crystal	symmetry	system	functional	remark	result
cluster of 4 Pd atoms on Rh(111)	-	non-reacted adsorption configuration	RPBE	the same calculation in r2SCAN+rVV10 missed its lab check; a larger cell may hold a lower, longer shape	energy of the heaped or upright form less the flat-lying form 1.02 eV
wurtzite aluminium nitride	#186	aluminum-site zinc (Zn_Al), charge 0, spin 1/2, about C3v symmetry, nucleus: Zn with 4 N at 1.97 to 2.23 Å, part of the defect, 2.23 Å from the atom with the most spin	DD-PBE0 on HSE06 geometries	the isotropic part lacks core polarization	isotropic ⁶⁷Zn hyperfine coupling a -49.3 MHz; axial ⁶⁷Zn hyperfine coupling b (A∥ = a + 2b) 8.73 MHz
gas-phase ligand-exchange reaction CoCl2 + Zn(C2H5)2 → Co(C2H5)Cl + Zn(C2H5)Cl	-	-	ωB97X-D3(BJ)	-	Co-C distance (new bond in the first product) 1.95 Å; Co-C Mayer bond order (new bond in the first product) 1.02; Hirshfeld charge on the Co in the first product 0.49 e; Zn-Cl distance (new bond in the second product) 2.11 Å; Zn-Cl Mayer bond order (new bond in the second product) 1.02; Hirshfeld charge on the Zn in the second product 0.50 e
excess oxygen atom in a-Ni55W45	-	averaged over cells, excluding ZPE	PBEsol on rescaled r2SCAN geometries	not checked against measurements; a cell of the glass isn't fully settled; the settled glass's own saddles weren't calculated, which makes the barrier unsure; for H in metallic glasses such barriers are mostly above the measured ones; a learned potential made the glass	activation energy of permeation (per atom, from triplet O2 gas) -0.52 eV